According to OFR2, LiFeZrSnO6 (space group R3) (remark: not the ground state; doubtful: the cell isn't fully relaxed) has a formation energy of -2.14 eV/atom. According to r²SCAN, La₂AgIn₃ (space group P3m1) has a formation energy of -0.63 eV/atom. At the SG4 level, LaPt₄Ag (space group P-6m2) shows a formation energy of -0.59 eV/atom. At the r²SCAN level, SnCd₂Zn₂Te₅ (space group R3m) shows a formation energy of -0.41 eV/atom. According to r²SCAN, ZrTiZn (space group I4mm) has a formation energy of -0.17 eV/atom. At the MACE-MPA-0 (machine-learned potential) level, ZrTa₂Ge₂Si₄ (space group C222) shows a formation energy of -0.41 eV/atom. At the PET-OMat-S (machine-learned potential) level, HgZnCdSe₃ (space group Cc) shows a formation energy of -0.50 eV/atom. At the LDA level, ZrSSe (space group P3m1) (remark: doubtful: it includes the strain energy of another functional's geometry) shows a formation energy of -1.50 eV/atom. According to HSE, CaZrHf₂O₇ (space group C2) (remark: doubtful: it includes the strain energy of another functional's geometry) has a formation energy of -3.44 eV/atom. According to HSE, TiMoCAs (space group P63mc) has a formation energy of -0.66 eV/atom. According to HSE, IrPt3Rh4 (space group R-3m) has a formation energy of 0.03 eV/atom. According to HSE, GeF₃ (space group Fm-3m) (remark: doubtful: it includes the strain energy of another functional's geometry) has a formation energy of -2.36 eV/atom. According to PET-OMat-S (machine-learned potential), Ga₂BP₃ (space group P3m1) has a formation energy of -0.20 eV/atom. According to LDA, ordered Hf₀.₇₅Ti₀.₂₅C (space group Cmmm) has a formation energy of -0.97 eV/atom. At the r2SCAN-L level, ilmenite-type ZnSiO3 (space group R-3) shows a formation energy of -2.25 eV/atom. In experiments on ZnSiO3 (phase not stated), the formation enthalpy is -294.6 kcal/mol (298 K). According to HSE, Li₂PbGeSe₃S (space group Cm) has a formation energy of -0.84 eV/atom.